First-principles data

Q: What does RPBE at r²SCAN's lattice give for B incorporated on the Si sublattice (B_Si) in β-Si₃N₄ (P6₃/m, No. 176) (charge 0, Cs symmetry, local vibrational mode: the 2nd highest of 2, in a phonon gap) (remark: its lab check passed, but had no case like this)?
A: The harmonic mode frequency ω (84-site supercell, Brillouin zone sampled at one point) is 818 1/cm.

Task: estimate the r²SCAN-D4//ωB97X-D3(BJ) result for gaseous Ir(OAc) (name: (acetato)iridium) (remark: not checked against measurements; a ground state's spin is unsure; not a one-electron transition, so may not be a spectrum's first strong band).
Answer: first vertical ionization energy 8.06 eV